Computed values

r²SCAN+rVV10 predicts that the reaction Ge-Se + H2 → Ge-H + H-Se of one molecule with one Ge-Se bond in glassy GeSe₂ (scission of a representative 2.37 Å bond, with 4 Se around the attacked germanium and 2 Ge subtending 98° at the leaving selenium) (remark: a learned potential made the glass) has a ΔZPE of the pre-reaction complex (vs. free molecule + bare glass) of 0.04 eV and a ZPVE contribution to the reaction energy ΔEr (w.r.t. the gas-phase reactant and guest-free glass) of 0.13 eV.
r²SCAN+rVV10 gives the reaction La-O + H2S → La-SH + H-O of one molecule with one La-O bond in amorphous La2Si2O7 (at one 2.43 Å bond picked as typical, with the attacked La bonded to 6 O, and the leaving O to 1 Si and 2 La at angles of 116° and 136° to the bond) (remark: a learned potential made the glass; other bonds change too) a ΔZPE of the pre-reaction complex (vs. free molecule + bare glass) of 0.12 eV.